Simulation summary

Formula	Space group	Case	Method	Result
La₃AsPSe	C2/c	-	HSEsol+SOC	near-Fermi-level density of states (DOS, window half-width ≈ 0.4 eV) 0.269 states/eV per atom; enthalpy of mixing ΔH_mix from the Immm end members La₃As₂Se and La₃P₂Se 1.697 meV per atom
antiperovskite Cr₃PtN	-	-	rev-vdW-DF2	near-Fermi-level density of states (DOS, window half-width ≈ 0.4 eV) 1.282 states/eV per atom
MgMn2O3	Immm	on the lattice of MgCu2O3	r2SCAN+rVV10	near-Fermi-level density of states (DOS, window half-width ≈ 0.4 eV) 0.101 states/eV per atom; spin polarization near the Fermi level 35.85 %; max. atomic spin moment ms 4.205 μB
TaPt₆Si₄	P6̄m2	-	optB88-vdW	near-Fermi-level density of states (DOS, window half-width ≈ 0.4 eV) 0.471 states/eV per atom
TaMnIr₂	P4/mmm	-	WC	near-Fermi-level density of states (DOS, window half-width ≈ 0.4 eV) 0.748 states/eV per atom; spin polarization near the Fermi level -30.49 %; max. atomic spin moment ms 2.000 μB
alpha-Sc	-	-	LDA	near-Fermi-level density of states (DOS, window half-width ≈ 0.4 eV) 1.643 states/eV per atom
LaY₃Ag₂	P4/mmm	-	HSE06	near-Fermi-level density of states (DOS, window half-width ≈ 0.4 eV) 0.832 states/eV per atom
HfZrGe2	Pm	-	LDA	near-Fermi-level density of states (DOS, window half-width ≈ 0.4 eV) 0.380 states/eV per atom